DFT results

Task: estimate the Boltzmann equation in r²SCAN+rVV10 result for RhIrS3 (space group No. 148) (temperature: 300).
Answer: mean lattice thermal conductivity at 300 K by the Boltzmann equation in r2SCAN 24.45 W/(m K), lattice thermal conductivity in its worst direction at 300 K by the Boltzmann equation in r2SCAN 24.34 W/(m K), ratio of the best direction's lattice thermal conductivity to the worst's at 300 K by the Boltzmann equation in r2SCAN 1.01, mean width of the phonons, as a share of their frequency, at 300 K by the Boltzmann equation in r2SCAN 0.34 % and share of the lattice thermal conductivity that is tunnelling between modes at 300 K by the Boltzmann equation in r2SCAN 0.34 %

Task: estimate the HSE06 hybrid DFT result for Li3ScTi4Co2Ni3Ge5 (space group No. 1).
Answer: calculated least direct gap 1.30 eV

Q: What does HSE06 hybrid DFT give for Ba3Sc2Si3Te12 (space group No. 230)?
A: The calculated band gap is 0.46 eV.

Task: estimate the r2SCAN meta-GGA result for TlCuCd2As2Se6 (space group No. 121).
Answer: volume 26.8 Å³ per atom

Task: estimate the HSE06 hybrid DFT result for CrVO2(OH)2 (space group No. 12).
Answer: calculated band gap 2.89 eV

Q: What does r²SCAN+U+rVV10 give for AlTiCl6 (space group No. 162)?
A: The bulk modulus is 16 GPa.

Q: What does r2SCAN meta-GGA give for Tl5Fe8S10 (space group I4/m) (remark: the magnetic order is undecided)?
A: The magnetic moment is 0.04 μB per atom.

Task: estimate the r2SCAN meta-GGA result for TaOBr3 (space group P42/m).
Answer: electronic permittivity by r2SCAN 3.52

Q: What does r2SCAN meta-GGA give for the Sr3HfV2O9(10-12) surface (space group No. 164)?
A: The work function is 4.05 eV.

Q: What does r2SCAN meta-GGA give for the (010) surface of BeSiO3 (space group Ibam)?
A: The surface energy is 1.57 J/m².

Task: estimate the r²SCAN+rVV10 result for Li3Ti4PdPt3In3Sn (space group No. 160).
Answer: bulk modulus 137 GPa

Q: What does vdW-DF3-opt2 give for Pt2TeSe2 (space group No. 166)?
A: The calculated band gap is 0.00 eV.

Q: What does r2SCAN meta-GGA give for Cd2ZnInGaAs2Se2S (space group No. 8)?
A: The shear modulus is 26 GPa and the Young's modulus is 67 GPa.

Task: estimate the r2SCAN meta-GGA result for K6AlO3 (space group P-1).
Answer: shear modulus 3 GPa and Young's modulus 8 GPa

Q: What does r2SCAN meta-GGA give for ordered In1.75Al0.25O3 (space group No. 137)?
A: The density is 6.68 g/cm³, the energy above competing phases is 56 meV/atom and the cohesive energy is 4.68 eV/atom.

Q: What does r²SCAN's bands fitted to HSE06's (with spin-orbit coupling) give for Na2InAlSn4 (space group No. 4) (temperature: 900, bands: hse06, carriers: electrons, doping: 19)?
A: The band gap of the bands used, in HSE06 with spin-orbit coupling is 0.58 eV.

Q: What does HSE06 hybrid DFT give for hexagonal beta-CuSCN?
A: The formation energy is 0.13 eV per atom.

Q: What does r²SCAN+U give for Sr3WO6 (space group P21/c)?
A: The calculated least direct gap is 3.68 eV.

Task: estimate the r²SCAN+rVV10 result for Re2AgB3 (space group No. 164) (no spin).
Answer: density 13.06 g/cm³, cohesive energy 6.65 eV/atom and states at Fermi level 0.30 per eV per atom

Q: What does the Bethe-Salpeter equation (on r²SCAN's bands) give for Rb4ThSe8 (space group I-4)?
A: The binding energy of the lowest singlet exciton by the Bethe-Salpeter equation is 1.195 eV, the separation of the lowest singlet from the first that isn't dark is 148 meV and the height of the lowest singlet exciton above the lowest triplet is 435.6 meV.

Q: What does Boltzmann equation in the hybrid HSE06 give for Ac2O3 (space group No. 12) (temperature: 300)?
A: The mean lattice thermal conductivity at 300 K by the Boltzmann equation in HSE06 is 1.32 W/(m K), the lattice thermal conductivity in its worst direction at 300 K by the Boltzmann equation in HSE06 is 1.07 W/(m K), the ratio of the best direction's lattice thermal conductivity to the worst's at 300 K by the Boltzmann equation in HSE06 is 1.47, the mean width of the phonons, as a share of their frequency, at 300 K by the Boltzmann equation in HSE06 is 6.82 % and the share of the lattice thermal conductivity that is tunnelling between modes at 300 K by the Boltzmann equation in HSE06 is 33.00 %.

Task: estimate the r2SCAN meta-GGA result for Gd2Mn2Ni5Cu3 (space group No. 63).
Answer: magnetic moment 0.50 μB per atom

Task: estimate the r2SCAN meta-GGA result for Sc4BS3 (space group No. 139).
Answer: density 3.47 g/cm³, energy above competing phases 49 meV/atom and states at Fermi level 0.23 per eV per atom

Q: What does r2SCAN meta-GGA give for the TlAuS(100) surface (space group No. 63)?
A: The ionization energy is 4.92 eV.

Q: What does r2SCAN meta-GGA give for the Zr2RhIrGeTe(100) surface (space group No. 25)?
A: The surface energy is 1.72 J/m².

Task: estimate the r²SCAN+rVV10 result for In3Se2 (space group No. 166).
Answer: formation energy -0.48 eV per atom

Q: What does r2SCAN meta-GGA give for Sc2Mg12N3 (space group No. 156)?
A: The density is 2.21 g/cm³, the energy above competing phases is 96 meV/atom, the cohesive energy is 3.08 eV/atom and the states at Fermi level is 0.33 per eV per atom.

Task: estimate the r2SCAN meta-GGA result for the (11-21) surface of ScTi2Ru3 (space group P-3m1).
Answer: surface energy 2.71 J/m²

Q: What does r²SCAN+rVV10 give for the Hf2B3(010) surface (space group No. 63)?
A: The work function is 4.08 eV.

Task: estimate the r2SCAN meta-GGA result for the CoZnInGa(100) surface (space group No. 102) (no spin).
Answer: work function 4.17 eV

Task: estimate the r2SCAN meta-GGA result for Ba9La2Ti12O36 (space group Cm).
Answer: volume 12.9 Å³ per atom

Task: estimate the r²SCAN+rVV10 result for AgSbSe (space group No. 62).
Answer: bulk modulus 47 GPa